DFT results

H-terminated Si(100)-(2×1) (one H per dimer atom) after addition of 0.8 HF per nm², recoil ejection of H from the surface, kick along the outward normal to the H atom, which has 1 H-Si bond to the surface and lies 0.01 Å below the highest atom, 1.18 nm² cell at 0 K by r2SCAN meta-GGA (remark: on a coarse k-mesh that may miss the band edges) -> calculated energy gap of the slab prior to the recoil event 1.75 eV
bare monoclinic WO3(001), recoil ejection of WO from the surface, kick along the outward normal to the group WO as a whole, which has 5 W-O bonds to the surface and whose W lies 1.65 Å below the highest atom, 1.08 nm² cell at 0 K by r2SCAN meta-GGA (remark: on a coarse k-mesh that may miss the band edges) -> calculated energy gap of the slab prior to the recoil event 1.16 eV